Simulation summary

* ordered Mg0.5Hg0.5Te(11-20) [No. 160]: r2SCAN+rVV10 molecular adsorption energy of H2O with the functional used -1.17 eV